Computed values

tetragonal Mo3V4Ta (space group P4/mmm) by r2SCAN => volume 15 Å³ per atom
orthorhombic ScMg3S4 (space group Cmmm) by HSE06 => volume 18 Å³ per atom
rhombohedral Cd5Se2Te3 (space group R3m) by PBEsol => volume 32 Å³ per atom
cubic SnZnCu4 (space group F-43m) by r2SCAN => volume 14 Å³ per atom